{"formula": "Ag3LaAs2", "sg": "P-3m1", "xc": "GW (G0W0@HSE06)", "onset of the high-absorption region (α ≥ 10/μm) [eV]": 1.087, "R at 589 nm [%]": 50.04, "refractive index at 589 nm": 3.922, "absorption index k at 589 nm": 2.678, "refractive index at 193 nm": 1.525, "absorption index k at 193 nm": 1.909}
{"formula": "Ti2VSSe5", "sg": "P3m1, trigonal", "case": "using the Hf2VSSe5 cell parameters", "xc": "rev-vdW-DF2", "electronic density of states near the Fermi level (within about 0.2 eV) [states/eV per atom]": 0.486, "spin polarization around the Fermi energy [%]": 50.82, "maximum spin magnetic moment on a single atom [μB]": 1.259}
{"formula": "Mg2CdSnSe4", "sg": "Pmm2, orthorhombic", "xc": "r²SCAN", "volume per atom [Å³/atom]": 23.0}
{"formula": "Pd5PbAs", "sg": "P4/mmm, tetragonal", "xc": "DFT-LDA", "electronic density of states near the Fermi level (within about 0.2 eV) [states/eV per atom]": 0.438}